DFT results

| Crystal | Space group | Theory | Result | measured |
|---|---|---|---|---|
| calcite calcium carbonate | R-3c, no. 167 | vdW-DF2 | ΔEf -2.5 eV atom⁻¹ | formation enthalpy -1207 kJ/mol (trigonal) |
| cesium hexaiodotellurate (Cs2TeI6) | Fm-3m, no. 225 | rVV10 | unit-cell parameter a 11.729 Å | a = 11.72 Å (cubic) |
| B2 LuIr | Pm-3m, no. 221 | OFR2 | net magnetic moment μ 0.0 Bohr magnetons per atom | - |
| yttrium monoaluminate perovskite | - | r2SCANh | static dielectric constant ε0 16 | static permittivity 15.7 (at 10 GHz) |